Within r²SCAN+U+rVV10, FrMnCl3 (P6_3/mmc) is found to have a minimum manganese–chlorine bond distance d_min of 2.54 angstrom and a minimum francium–chlorine bond distance d_min of 3.66 angstrom. GdUTe6 (Amm2) was studied in r²SCAN+rVV10, where its shortest Te–Te distance equals 3.08 angstrom, its minimum gadolinium–tellurium bond distance d_min equals 3.22 angstrom and its minimum uranium–tellurium bond distance d_min equals 3.22 angstrom. Within r²SCAN+U, Ba2NiRuO6 (P6_3/mmc) is found to have a minimum ruthenium–oxygen bond distance d_min of 1.89 angstrom, a minimum nickel–oxygen bond distance d_min of 1.98 angstrom and a minimum barium–oxygen bond distance d_min of 2.79 angstrom. BaSr2 (I4/mmm) was studied in r2SCAN, where its shortest Sr–Sr distance equals 4.30 angstrom and its shortest Ba–Ba distance equals 4.39 angstrom. Within r²SCAN+U, NiNbO4 (I41md) is found to have a minimum nickel–oxygen bond distance d_min of 1.91 angstrom and a minimum niobium–oxygen bond distance d_min of 1.93 angstrom. Within r²SCAN+rVV10, RbNiPaTe3 (P2_1/m) is found to have a minimum nickel–tellurium bond distance d_min of 2.52 angstrom, a minimum protactinium–tellurium bond distance d_min of 2.92 angstrom and a minimum rubidium–tellurium bond distance d_min of 3.62 angstrom. Within r²SCAN+rVV10, SiBiP (P3m1) is found to have a minimum silicon–phosphorus bond distance d_min of 2.25 angstrom and a minimum silicon–bismuth bond distance d_min of 2.72 angstrom. Within r2SCAN, Na2MgThS4 (P2/m) is found to have a minimum magnesium–sulfur bond distance d_min of 2.70 angstrom, a minimum thorium–sulfur bond distance d_min of 2.74 angstrom and a minimum sodium–sulfur bond distance d_min of 2.87 angstrom. Y4Ni2Ag5 (P2/m) was studied in r2SCAN, where its shortest Ni–Ni distance equals 2.46 angstrom, its minimum nickel–silver bond distance d_min equals 2.73 angstrom, its minimum yttrium–nickel bond distance d_min equals 2.74 angstrom and its shortest Ag–Ag distance equals 2.83 angstrom. Within r2SCAN, TlAg2PO4 (I222) is found to have a minimum phosphorus–oxygen bond distance d_min of 1.55 angstrom, a minimum silver–oxygen bond distance d_min of 2.33 angstrom and a minimum thallium–oxygen bond distance d_min of 2.92 angstrom. Ca4MgZn (F-43m) was studied in r2SCAN, where its minimum calcium–zinc bond distance d_min equals 3.07 angstrom, its shortest Mg–Mg distance equals 3.21 angstrom and its minimum calcium–magnesium bond distance d_min equals 3.61 angstrom. Ca2ZrTiAs4 (P2/m) was studied in r2SCAN, where its minimum titanium–arsenic bond distance d_min equals 2.66 angstrom, its minimum zirconium–arsenic bond distance d_min equals 2.73 angstrom and its minimum calcium–arsenic bond distance d_min equals 2.91 angstrom. TlCuSn2S4 (Cmcm) was studied in r2SCAN, where its minimum copper–sulfur bond distance d_min equals 2.29 angstrom, its minimum tin–sulfur bond distance d_min equals 2.69 angstrom and its minimum thallium–sulfur bond distance d_min equals 3.16 angstrom. Within r2SCAN, AgInMo2O8 (P-3m1) is found to have a minimum molybdenum–oxygen bond distance d_min of 1.71 angstrom, a minimum indium–oxygen bond distance d_min of 2.13 angstrom and a minimum silver–oxygen bond distance d_min of 2.55 angstrom. Within r2SCAN, Cs3Pb2F7 (I4/mmm) is found to have a minimum lead–fluorine bond distance d_min of 2.40 angstrom and a minimum cesium–fluorine bond distance d_min of 2.85 angstrom. Mg2ZrIn3 (Cmmm) was studied in r2SCAN, where its minimum magnesium–indium bond distance d_min equals 3.10 angstrom and its minimum zirconium–indium bond distance d_min equals 3.10 angstrom. Within r2SCAN, Ca2MnIr3Ge4 (P-4m2) is found to have a minimum iridium–germanium bond distance d_min of 2.47 angstrom, a minimum manganese–germanium bond distance d_min of 2.53 angstrom and a minimum calcium–germanium bond distance d_min of 3.17 angstrom. RbCrIO6 (C2) was studied in r2SCAN, where its minimum chromium–oxygen bond distance d_min equals 1.84 angstrom, its minimum iodine–oxygen bond distance d_min equals 1.87 angstrom and its minimum rubidium–oxygen bond distance d_min equals 2.88 angstrom. CuNb2S6 (C2/m) was studied in r²SCAN+rVV10, where its minimum copper–sulfur bond distance d_min equals 2.25 angstrom and its minimum niobium–sulfur bond distance d_min equals 2.48 angstrom. Within r2SCAN, Sr3In4Al2 (Cm) is found to have a shortest Al–Al distance of 2.72 angstrom, a minimum indium–aluminum bond distance d_min of 2.80 angstrom, a minimum strontium–indium bond distance d_min of 3.36 angstrom and a minimum strontium–aluminum bond distance d_min of 3.37 angstrom. Within r2SCAN, HoIrSi (Pnma) is found to have a minimum iridium–silicon bond distance d_min of 2.46 angstrom and a minimum holmium–silicon bond distance d_min of 2.92 angstrom. BaPtZn2 (R-3m) was studied in r2SCAN, where its minimum platinum–zinc bond distance d_min equals 2.58 angstrom and its minimum barium–zinc bond distance d_min equals 3.30 angstrom. K4NaNp3O8 (R-3m) was studied in r²SCAN+U, where its minimum neptunium–oxygen bond distance d_min equals 2.29 angstrom, its minimum sodium–oxygen bond distance d_min equals 2.50 angstrom and its minimum potassium–oxygen bond distance d_min equals 2.70 angstrom. Within r²SCAN+U, Na3Co(CO3)2Cl (Fd-3) is found to have a minimum carbon–oxygen bond distance d_min of 1.29 angstrom, a minimum cobalt–oxygen bond distance d_min of 2.11 angstrom, a minimum sodium–oxygen bond distance d_min of 2.34 angstrom and a minimum sodium–chlorine bond distance d_min of 2.83 angstrom. Within r2SCAN, V5Si2As (I4/mcm) is found to have a shortest Si–Si distance of 2.33 angstrom, a minimum vanadium–silicon bond distance d_min of 2.41 angstrom and a minimum vanadium–arsenic bond distance d_min of 2.56 angstrom. Sr2Pd3AuBi4 (P-4m2) was studied in r²SCAN+rVV10, where its minimum palladium–bismuth bond distance d_min equals 2.68 angstrom, its minimum gold–bismuth bond distance d_min equals 2.82 angstrom and its minimum strontium–palladium bond distance d_min equals 3.55 angstrom. RbTl2CdCl5 (Immm) was studied in r²SCAN+rVV10, where its minimum cadmium–chlorine bond distance d_min equals 2.52 angstrom, its minimum thallium–chlorine bond distance d_min equals 3.13 angstrom and its minimum rubidium–chlorine bond distance d_min equals 3.64 angstrom. Within r2SCAN, VCr5 (Cmmm) is found to have a shortest Cr–Cr distance of 2.55 angstrom and a minimum vanadium–chromium bond distance d_min of 2.56 angstrom. Within r2SCAN, ThCu6 (Pnma) is found to have a shortest Cu–Cu distance of 2.43 angstrom and a minimum thorium–copper bond distance d_min of 2.88 angstrom. C2H2CdIN3S (Pbcn) was studied in r²SCAN+rVV10, where its minimum nitrogen–hydrogen bond distance d_min equals 1.02 angstrom, its minimum carbon–hydrogen bond distance d_min equals 1.08 angstrom, its minimum carbon–nitrogen bond distance d_min equals 1.31 angstrom, its minimum carbon–sulfur bond distance d_min equals 1.72 angstrom, its minimum cadmium–nitrogen bond distance d_min equals 2.29 angstrom and its minimum cadmium–iodine bond distance d_min equals 2.82 angstrom. Within r²SCAN+rVV10, Ga3PTe3 (Cm) is found to have a minimum gallium–phosphorus bond distance d_min of 2.38 angstrom and a minimum gallium–tellurium bond distance d_min of 2.53 angstrom. Within r2SCAN, Ti2Pd4Au3 (C2/m) is found to have a minimum palladium–gold bond distance d_min of 2.74 angstrom, a minimum titanium–palladium bond distance d_min of 2.76 angstrom and a minimum titanium–gold bond distance d_min of 2.78 angstrom.